bare W(110) as against amorphous SiO2 with 4.1 × 10¹⁴ OH/cm², initial uptake of Hf(NO3)4 after the inhibitor (dimethylamino)trimethylsilane (100 Pa; a full layer wherever it stays), precursor at 10 Pa | transition-state theory on r2SCAN+rVV10 (no better than guessing on published processes) (remark: this method missed its lab check on sticking probabilities; first steps on ideal surfaces, not a film's selectivity; one patch of a glass that a learned potential made; the slab has a lower form; this approach missed its lab check on selectivity; uptake on SiO2 may be too high; uptake on W(110) may be too high) | log10 of the uptake rate ratio of W(110) to SiO2 at 150 °C: 21.2 | log10 of the uptake rate ratio of W(110) to SiO2 at 250 °C: 18.4